Simulation summary

WMoN2 (Pmm2) was studied in DFT-PBE, where its largest W–ligand distance in the first coordination shell equals 2.199 Å.
Within DFT-PBE, ZrWGe4 (P2) (+0.5% biaxial strain in the (001) plane) is found to have a largest W–ligand distance in the first coordination shell of 2.944 Å and a strain along the (001) plane normal of -0.251 %.
Within rev-vdW-DF2, WMoO6 (Amm2) (+3% biaxial strain in the (001) plane) is found to have a largest W–ligand distance in the first coordination shell of 1.987 Å and a strain along the (001) plane normal of -3.305 %.
W2S3Se (Cm) (at a pressure of 4 GPa) was studied in PBE+D3(BJ), where its largest W–ligand distance in the first coordination shell equals 2.516 Å and its relative volume change equals -5.883 %.
Within DFT (r2SCAN), W2MoN3 (Imm2) (under biaxial strain of +1.2% in the (001) plane) is found to have a largest W–ligand distance in the first coordination shell of 2.231 Å and a strain along the (001) plane normal of -0.825 %.
TiV2WN4 (Pmm2) (-1.6% biaxial strain in the (001) plane) was studied in DFT-PBE, where its largest W–ligand distance in the first coordination shell equals 2.105 Å and its strain along the (001) plane normal equals 0.840 %.
Within DFT-PBEsol, Ti2W5 (Fmmm) is found to have a largest W–ligand distance in the first coordination shell of 2.739 Å.
Within DFT-PBEsol, W3MoO12 (Pmm2) (under biaxial strain of -0.8% in the (001) plane) is found to have a largest W–ligand distance in the first coordination shell of 1.886 Å and a strain along the (001) plane normal of 0.833 %.